First-principles data

* zinc-blende gallium(III) antimonide [F4̄3m, #216], copper-on-gallium substitution (Cu_Ga): DD-RSH-CAM (remark: a further charge may be stable; this method missed its lab check) highest stable charge 0.00 e, lowest stable charge -2 e
* clean monoclinic WO₃(001), ordered monolayer of the thiol C8H18S (R-SH → RS* + H*, R = octyl, H* on a surface anion), packing density 3.69 molecules/nm², 2 per supercell: r2SCAN+rVV10 on rev-vdW-DF2 geometries (remark: not checked against measurements; protons moved, so the layer isn't quite the equation's product) reaction energy per molecule (from the uncoated surface and the gas, negative if favourable) -1.58 eV
* gaseous SbHBr2, name: dibromohydridoantimony: ωB97X-D3(BJ) Sb-H distance 1.704 Å, Sb-Br distance (center to ligand) 2.479 Å, Br-Sb-Br angle 99 degrees, Br-Sb-H angle 93 degrees
* monoclinic indium gallium zinc oxide (InGaZnO₄) [P2/m, #10], iridium-on-gallium substitution (Ir_Ga), ordered cation arrangement, net magnetization 1 μB (q = +1), 2 μB (q = 0): HSE06 + one-dimensional multiphonon theory (remark: such values missed their lab check badly, and real capture can be far faster) direct multiphonon capture cross-section at 300 K (electron capture at charge +1) 3.1e-14 cm², direct multiphonon capture cross-section at 150 K (electron capture at charge +1) 5.9e-14 cm², direct multiphonon capture cross-section at 450 K (electron capture at charge +1) 2.1e-14 cm², direct multiphonon capture coefficient at 300 K (electron capture at charge +1) 7.3e-07 cm³/s, activation energy of the capture cross-section near 300 K (electron capture at charge +1) -0.02 eV
* a shorted capacitor of wurtzite AlN (0001) between Zr-ended ZrB2(0001) electrodes, 8 cation planes thick, AlB2-type ZrB2 strained to fit the film, abrupt single-domain model: self-consistent HSE06 on r2SCAN+rVV10 geometries (remark: not checked against measurements; a hybrid is unreliable in the metal) out-of-plane electric field in the film (negative if it opposes the polarization) 13.0 MV/cm
* Sc-substituted m-phase ZrO₂ (P21/c) with a Sc cation fraction of 6.25% and a compensating O-vacancy fraction of 1.56%, film constrained in plane to the (001) net of the polar phase, biaxially strained by -2%, own lowest-energy orientation, alloy modeled by one Zr₃₀Sc₂O₆₃ SQS: r2SCAN+rVV10 (remark: not checked against measurements) shortest edge of the pseudocubic cell 4.959 Å, middle edge of the pseudocubic cell 5.155 Å, longest edge of the pseudocubic cell 5.370 Å
* Zn+Si co-substituted GaN in the zinc blende structure (cation site fractions: Zn 25%, Si 25%), zero stress, one Ga₂₄Zn₁₂Si₁₂N₄₈ special quasirandom structure (SQS): r2SCAN+rVV10 (remark: not checked against measurements) energy relative to the wurtzite phase -0.6 meV per formula unit
* B4 zinc monoxide, aluminum interstitial defect (Alᵢ): r2SCAN Bader charge of the Al atom (defect charge +3) 2.56 e